Simulation summary

Compound, Space group, Case, Method, Remark, Calculated band gap [eV], measured
Zr3N2, R-3c, -, GGA-PBEsol, -, 0.00, -
trigonal BaNiO2, "P3121, #152", ferromagnetic alignment, LDA+U, -, 1.26, -
trigonal La2Pd2ZnCd, "P-3m1, #164", -, HSE06 hybrid DFT, -, 0.00, -
orthorhombic Cu2O, "Imma, #74", -0.5% (010) biaxial strain, GGA-PBEsol, -, 0.00, "unstrained Cu2O (cuprite, Pn-3m): band gap 2.06 eV"
alpha-NbO2, I41/a, +1% biaxial strain in the (001) plane, vdW-DF3-opt1, -, 0.34, unstrained NbO2 (I41/a): band gap 0.88 eV
orthorhombic Ag2PdO2, "Immm, #71", +1% (010) biaxial strain, HSE06 hybrid DFT, -, 1.12, -
orthorhombic Sc2Fe2Ge3, "Cmcm, #63", -, r2SCAN+rVV10, -, 0.00, -
orthorhombic GeSb2, "Pbam, #55", -, rev-vdW-DF2, -, 0.00, -
monoclinic AuCl3, "P21/c, #14", 1.5 GPa, HSE06+D3, -, 2.45, -
orthorhombic Co6CuAg, "Pmm2, #25", 2.5 GPa, HSE06 hybrid DFT, -, 0.00, -
tetragonal MnLi2SiTe4, "I-42m, #121", -, r2SCANh, -, 1.59, -
rhombohedral Ga3PO7, "R3m, #160", -, HSE06 hybrid DFT, -, 5.39, -
NaSnF2Br, P21/m, -, HSE06 hybrid DFT, -, 4.21, -
orthorhombic YB, "Cmcm, #63", -, HSE06 hybrid DFT, -, 0.00, -
CO2, P42/mnm, at 1.5 GPa, MS2, -, 7.18, -
hexagonal NpP, "P63/mmc, #194", -, r2SCAN-L, doubtful: it relaxed to a cell whose proportions differ from the given one's by over 8%, 0.00, -
triclinic PbTaNbO6, "P-1, #2", "P-1 configuration, 67% heteroatomic pairs", sX-LDA, -, 3.72, -
tetragonal Cu4AgAl5, "P4/mmm, #123", uniaxially strained by +2.4% along [110], HSE06 hybrid DFT, -, 0.00, -
triclinic Ag3AuSb4Te4, "P1, #1", Cm ordered phase, r2SCAN meta-GGA, -, 0.00, -
tetragonal Fe8Pt, "I4/mmm, #139", without spin polarization, GGA-PBEsol, -, 0.00, -
cubic CsLi3Ta4O12, "Im-3, #204", -, HSE06 hybrid DFT, -, 3.74, -
hexagonal SrHOCl, "P63mc, #186", "+2.25% equibiaxial strain in (11-20), other strain components zero", GGA-PBEsol, -, 4.82, -
tetragonal SrMgPF, "P4/nmm, #129", -, SCAN+rVV10, -, 2.14, -
rhombohedral MgZn4Se2Te3, "R3m, #160", uniaxially strained by -1% along [11-20], HSE06 hybrid DFT, -, 1.57, -
orthorhombic AuZnGa2, "Cmcm, #63", -, HSE06 hybrid DFT, -, 0.00, -
monoclinic Zn2CdBe4STe6, "Cm, #8", -, HSE06 hybrid DFT, -, 2.48, -
monoclinic HfO2, P21/c, +4.5% shear strain between [010] and [001], WC, -, 3.92, "unstrained HfO2 (monoclinic, P21/c): band gap 5.8 eV"
NaScRuH6, F-43m, -, HSE06 hybrid DFT, -, 3.91, -
tetragonal Ta4RhNi, "I422, #97", -, HSE12s, -, 0.00, -
TiAg2Al5, I4/mmm, on the lattice of TiCo2Al5, HSE12, -, 0.00, -
rhombohedral Mg2Ir3Ga, "R-3m, #166", -, HSE06 hybrid DFT, -, 0.00, -
rhombohedral B7As3Sb4, "R3, #146", -3.6% (0001) biaxial strain, GLLB-SC, -, 0.92, -